DFT results

MS-PBEl run on Sc₃Ba₄O₁₀ [I4/mmm], lanthanum substitutional on barium (La(Ba)) (12-fold site), 1-in-8 replacement finished: electronic density of states near the Fermi level (within about 0.4 eV) = 0.895 states/eV per atom